First-principles data

r2SCAN+rVV10 gives a-Al2O3-Lu2O3 (38 mol% Lu2O3, balance Al2O3) (remark: a learned potential made the glass) a density of 5.781 g/cm^3, a tensile modulus of 122 GPa, an avg. CN of cations of 5.12, an average nearest-neighbor bond length of 2.007 angstrom and a formation energy of -3.42 eV atom⁻¹.
r2SCAN+rVV10 predicts that a-Si0.95H0.05 (2.312 g/cm3) (remark: a learned potential made the glass) has a tensile modulus of 112 GPa, an average nearest-neighbor bond length of 2.349 angstrom, a formation energy of 0.260 eV atom⁻¹ and a hydrostatic pressure of 1.3 GPa.